First-principles data

Within B3LYP-D4/C-PCM, the third transition state (TS3) in the mechanism by which NH₃ breaks the Si–O bond of SiF₃-OSi(OH)₃ (a cluster representing SiO₂) in water (3 further explicit waters, etchant at 1 mol/L, associative path; at this point: 2 H transfers) is found to have a d(Si–O) for the bond to the leaving group of 1.729 angstrom and a magnitude of the imaginary vibrational frequency of 482 cm^-1. Within ωB97X-D3(BJ), the pre-reaction complex in the gas-phase reaction of Si(OCH₃)₃(CH₂CH₂CH₃) with cyclo[OSiH₂OSiH₂] to give Si(OCH₃)₂(CH₂CH₂CH₃)(OSiH₂OSiH₂OCH₃) (singlet; second reactant: a molecular model of a siloxane ring of two Si; surface modeled: silica) is found to have a Si-O distance (shorter bond that the reaction breaks) of 1.68 Å, a Si-O Mayer bond order (shorter bond that the reaction breaks) of 0.95, a Si-O distance (longer bond that the reaction breaks) of 1.70 Å, a Si-O Mayer bond order (longer bond that the reaction breaks) of 0.94, a Si···O separation for the shorter bond made in the reaction of 2.13 angstrom and a bond order from Mayer analysis of the shorter Si–O bond formed on going from reactants to products of 0.32. the first intermediate in the aqueous cleavage of the Si-O bond of Si-OH at a corner of the cage Si4O6, whose other corners bear H (a cluster model of SiO2) by H3PO4 (3 further explicit waters, etchant at 1 mol/L, associative path; at this point: adduct) was studied in B3LYP-D4/C-PCM, where its d(Si–O) for the bond to the leaving group equals 1.671 angstrom. the gas-phase reaction Si(OCH3)3(CH2CH2CH3) + SiF(OSiH3)3 → SiF(OCH3)2(CH2CH2CH3) + Si(OCH3)(OSiH3)3 (second reactant: a molecular model of a fluoride; surface modeled: silica) was studied in ωB97X-D3(BJ), where its length of the reacting Si–O bond in the first reactant equals 1.64 angstrom, its Si–O Mayer bond order in the first reactant (reacting bond) equals 1.21, its Hirshfeld partial charge on the Si atom of the first reactant equals 0.51 e, its r(Si-F) for the reacting bond of reactant 2 equals 1.58 angstrom, its Mayer bond index for the Si-F bond that reacts in the second reactant equals 1.22 and its q_Hirshfeld(Si) at the reaction site in reactant 2 equals 0.63 e. the second transition state of Si-O bond rupture in the wet etching of SiO₂ by aqueous OH⁻ (cluster model Si(OH)₃-OSi(OH)₃) (4 further explicit waters, etchant at 1 mol/L, associative path; at this point: Si-O breaks) was studied in B3LYP-D4/C-PCM, where its d(Si–O) for the bond to the leaving group equals 2.200 angstrom and its magnitude of the imaginary vibrational frequency equals 168 cm^-1. Within B3LYP-D4/C-PCM, the second transition state in the aqueous cleavage of the Si-O bond of SiF-O at a corner of the cage Si4O6, whose other corners bear H (a cluster model of SiO2) by acid hydrolysis with H3O⁺ (3 further explicit waters, etchant at 1 mol/L, associative path; at this point: Si-O forms and H transfer) is found to have a d(Si–O) for the bond to the leaving group of 1.735 angstrom, a magnitude of the imaginary vibrational frequency of 35 cm^-1, a length of the forming Si–O bond of 3.052 angstrom and a forming bond–leaving group bond angle of 87 °. Within B3LYP-D4/C-PCM, the second transition state in the aqueous cleavage of the Si-O bond of SiF3-OB(OH)3⁻ (a cluster model of borosilicate glass) by HF2⁻ (3 further explicit waters, etchant at 1 mol/L, associative path; at this point: Si-O forms and H transfer) (remark: continuum solvation is poor at so high a charge) is found to have a d(Si–O) for the bond to the leaving group of 1.691 angstrom, a magnitude of the imaginary vibrational frequency of 96 cm^-1, a length of the forming Si–O bond of 2.781 angstrom and a forming bond–leaving group bond angle of 75 °. the second intermediate in the aqueous cleavage of the Si-O bond of Si(OSiH3)3-OH (a cluster model of SiO2) by HF with HCl (3 further explicit waters, etchant at 1 mol/L, its parts already together, associative path; at this point: adduct) was studied in B3LYP-D4/C-PCM, where its d(Si–O) for the bond to the leaving group equals 1.682 angstrom, its Si–F bond distance (new bond) equals 1.702 angstrom and its angle between the newly formed bond and the leaving-group bond equals 92 °. the second transition state in the aqueous cleavage of the Si-O bond of Si(CH2SiH3)(OH)2-OSiH3 (a cluster model of a low-k film or a silane's monolayer) by HF2⁻ (3 further explicit waters, etchant at 1 mol/L, associative path; at this point: 3 H transfers) was studied in B3LYP-D4/C-PCM, where its d(Si–O) for the bond to the leaving group equals 1.678 angstrom and its magnitude of the imaginary vibrational frequency equals 822 cm^-1. Within B3LYP-D4/C-PCM, the second transition state in the aqueous cleavage of the Si-O bond of SiH(OH)2-OSiH3 (a cluster model of hydrogen silsesquioxane) by H3PO4 (3 further explicit waters, etchant at 1 mol/L, associative path; at this point: H transfer) is found to have a d(Si–O) for the bond to the leaving group of 1.849 angstrom and a magnitude of the imaginary vibrational frequency of 470 cm^-1. Within B3LYP-D4/C-PCM, the second transition state in the aqueous cleavage of the Si-O bond of Si(OSi(OH)3)2F-OSi(OH)3 (a cluster model of SiO2) by H3PO4 (3 further explicit waters, etchant at 1 mol/L, associative path; at this point: Si-O breaks and H transfer) is found to have a d(Si–O) for the bond to the leaving group of 1.934 angstrom and a magnitude of the imaginary vibrational frequency of 691 cm^-1. Within B3LYP-D4/C-PCM, the second transition state in the aqueous cleavage of the Si-O bond of SiF3-OSiH3 (a cluster model of SiO2) by HF2⁻ (3 further explicit waters, etchant at 1 mol/L, associative path; at this point: Si-F forms and 2 H transfers) is found to have a d(Si–O) for the bond to the leaving group of 1.693 angstrom, a magnitude of the imaginary vibrational frequency of 47 cm^-1, a length of the forming Si–F bond of 2.696 angstrom and a forming bond–leaving group bond angle of 78 °. Within B3LYP-D4/C-PCM, the third transition state in the aqueous cleavage of the Si-O bond of Si(OH)2F-OSi(OH)3 (a cluster model of SiO2) by HF2⁻ with NH4⁺ (3 further explicit waters, etchant at 1 mol/L, its parts already together, associative path; at this point: Si-O breaks) is found to have a d(Si–O) for the bond to the leaving group of 2.260 angstrom and a magnitude of the imaginary vibrational frequency of 112 cm^-1. the third transition state in the aqueous cleavage of the Si-O bond of Si(OH)2F-OSi(OH)3 (a cluster model of SiO2) by acetic acid (3 further explicit waters, etchant at 1 mol/L, associative path; at this point: Si-O breaks) was studied in B3LYP-D4/C-PCM, where its d(Si–O) for the bond to the leaving group equals 2.305 angstrom and its magnitude of the imaginary vibrational frequency equals 124 cm^-1. the first transition state in the aqueous cleavage of the Si-O bond of Si(CH3)(OH)2-OSiH3 (a cluster model of a low-k organosilicate) by two HF (3 further explicit waters, etchant at 1 mol/L, its parts already together, associative path; at this point: Si-F forms) was studied in B3LYP-D4/C-PCM, where its d(Si–O) for the bond to the leaving group equals 1.703 angstrom, its magnitude of the imaginary vibrational frequency equals 112 cm^-1, its length of the forming Si–F bond equals 2.159 angstrom and its forming bond–leaving group bond angle equals 173 °. Within B3LYP-D4/C-PCM, the second intermediate in the aqueous cleavage of the Si-O bond of Si(OSiH3)F2-OSiH3 (a cluster model of SiO2) by two HF (3 further explicit waters, etchant at 1 mol/L, its parts already together, associative path; at this point: adduct) is found to have a d(Si–O) for the bond to the leaving group of 1.853 angstrom.